Simulation summary

formula, system, theory, remark, result
amorphous Ga-Zn oxide (Ga:Zn = 1:1), "O atom (bonded to 2 Ga and 2 Zn; to 2 Ga and 1 Zn without the defect; 3.00 Å from the defect) at an O vacancy (charge +2; the missing O was bonded to 2 Ga and 1 Zn; nearest metals Ga at 2.0 Å, Ga at 2.1 Å, Zn at 2.1 Å, Ga at 2.2 Å and Ga at 3.2 Å)", r²SCAN, "not checked against measurements; a learned potential made the glass; includes a lasting rearrangement of the glass; without the cell's charged background, about 0.2 eV higher per unit of positive charge; with the core hole its sign may differ", initial-state O 1s core-level shift (CLS) from the mean O binding energy in the defect-free film 0.33 eV; initial-state O 1s core-level binding energy shift relative to the same atom in the defect-free structure 0.24 eV
"fluorinated bixbyite Y2O3(111), with 3.1 bridging F per nm², after adsorbing 4.1 HF per nm²", "removal of one surface atom as H2O(g), 1.94 nm² cell", RPBE//r2SCAN+rVV10, "not checked against measurements; a rebuilt layer, which a real surface needn't reach; an upper bound", "energy required for removal at the least strongly held site found, any ligands being taken from the surface 0.85 eV"
non-crystalline In–Ga–Zn oxide with [In]:[Ga]:[Zn] = 4:1:1, "H atom (neighbours In at 1.86 Å (which has 5 O), In at 1.90 Å (5 O); nearest O at 2.35 and 2.46 Å) at an O vacancy with one H 4.0 Å away (charge 0; as H on metal; the missing O was bonded to 3 In and 1 Ga; the metals nearest to the vacant site are In at 1.8 Å, In at 1.9 Å, In at 2.5 Å, In at 3.3 Å and In at 3.4 Å)", r²SCAN, a learned potential made the glass; it may ionize in a larger cell; this form is never the stable one in HSE06, integrated s spin density within the atom's PAW sphere 0.005 electrons
interstitial H in amorphous In-Si oxide (In:Si = 5:1), "155-atom sample no. 1, Fermi level at the conduction band minimum, against ½H2", HISS, "a learned potential made the glass; the activation energy is too high, to judge by measurements on In-Ga-Zn oxides", "E_f + E_m (lowest formation energy, long-range migration barrier), q = +1 0.33 eV"
non-crystalline Ga-Zn oxide of metal composition Ga:Zn = 1:2, "Zn atom (bonded to 4 O; 3.87 Å from the defect) at interstitial H (charge -1; as H on metal; nearest metals Zn at 1.6 Å, Zn at 1.7 Å, Zn at 2.9 Å, Zn at 3.1 Å and Ga at 3.2 Å)", r²SCAN, such values missed their lab check; a learned potential made the glass; usually not the lowest form at this charge, nuclear quadrupole coupling constant C_Q of ⁶⁷Zn 24.4 MHz; asymmetry parameter η of the electric field gradient tensor 0.89
non-crystalline In–Ga–Zn oxide with [In]:[Ga]:[Zn] = 1:1:2, "O atom (neighbours Ga at 1.96 Å (which has 5 O), Zn at 2.08 Å (5 O), In at 2.15 Å (6 O), In at 2.18 Å (5 O)), defect-free, quenched sample 7, 1 eV broadening, energy scale calibrated to ZnO's measured peak", LAK with a full core hole on r2SCAN geometries, not checked against measurements; a learned potential made the glass, maximum cross-section σ_max of the 1st of 2 O K-edge absorption peaks 0.96 Mb; oxygen K-edge photoabsorption cross section at peak 2 of 2 0.80 Mb
gaseous BMe2(OtBu), name: (tert-butoxy)dimethylborane, G0W0@ωB97X-D3(BJ)//ωB97X-D3(BJ), not checked against measurements, "vertical ionization energy from occupied level 13 (counted from the HOMO, degenerate levels as one) 21.9 eV; vertical ionization energy from occupied level 14 (counted from the HOMO, degenerate levels as one) 22.7 eV; vertical ionization energy from occupied level 15 (counted from the HOMO, degenerate levels as one) 25.3 eV; vertical ionization energy from occupied level 16 (counted from the HOMO, degenerate levels as one) 31.2 eV"
alpha-aluminium oxide, "nearest-neighbor Ge(Al)–Mg(Al) pair, charge +1, spin 1/2, about C1 symmetry, nucleus: O with 4 Al at 1.86 to 1.97 Å, 2.45 Å from the atom with the most spin", HSE, "HSE06, which gave the structure, may spread the hole too far", principal component of A(¹⁷O) with the smallest absolute value 4.52 MHz; ¹⁷O HFC principal value A_ii (second largest in magnitude) 4.63 MHz; ¹⁷O HFC principal value A_ii (greatest in magnitude) -36.5 MHz; core correction A_1c to the ¹⁷O Fermi-contact hyperfine coupling 11.2 MHz